Task: estimate the DFT (r2SCAN) result for NaLi3BaB6O12 [R-3].
Answer: shear modulus μ 35.8 GPa, Young's modulus E 91.2 GPa, lateral contraction ratio ν 0.27, ρ_calc 3.03 g/cm^3, K 66.6 GPa and universal anisotropy index A^U 0.21